Crystal, Space group, Case, Functional, Remark, ω_max(Γ) [cm⁻¹]
trigonal LaAl2SiSn, "P3m1, trigonal", -, PET-OMAD-S (machine-learned potential), without LO-TO splitting, 341
tetragonal CaRuO4, "I4_1/a, tetragonal", -1% (001) biaxial strain, DFT-HSE06, without LO-TO splitting, 879
monoclinic barium selenite, "P2_1/m, monoclinic", -, DFT-r2SCAN, without LO-TO splitting, 803
tetragonal Pd3Al, "I4/mmm, tetragonal", -, DFT-PBEsol, without LO-TO splitting, 243
tetragonal Ba2Mn3As2O2, "I-4m2, tetragonal", -, DFT-r2SCAN, without LO-TO splitting, 400
tetragonal LaTeF, "P4/nmm, tetragonal", -, SOGGA, without LO-TO splitting, 263
tetragonal Mn2CoZn, "P4mm, tetragonal", +1.5% (100) biaxial strain, DFT-HSE06, without LO-TO splitting, 230
tetragonal SrCaZnN2, "I4mm, tetragonal", -, DFT-PBEsol, without LO-TO splitting, 686
monoclinic Ta3Nb3As3Sb2P, "C2, monoclinic", pressure: 6 GPa, DFT-PBEsol, without LO-TO splitting, 382
rhombohedral Ga7P2As2Sb3, "R3m, rhombohedral", in the unit cell of In7P2As2Sb3, PET-OMat-S (machine-learned potential), without LO-TO splitting, 264
cubic KSrP, "F-43m, cubic", -, DFT-r2SCAN, without LO-TO splitting, 196
rhombohedral BaAgBr6, "R-3m, rhombohedral", -, DFT-r2SCAN, without LO-TO splitting, 183
tetragonal BeZn3Te4, "I-42m, tetragonal", -, DFT-PBEsol, without LO-TO splitting, 447
tetragonal Sr2CuAg, "P4/mmm, tetragonal", -, PET-OMAD-S (machine-learned potential), without LO-TO splitting, 130
tetragonal CoNiCu, "I4mm, tetragonal", -, DFT-PBEsol, without LO-TO splitting, 280
Pb4SnS3Se2, Imm2, -3% biaxial strain in the (100) plane, SevenNet-l3i5 (machine-learned potential), without LO-TO splitting, 206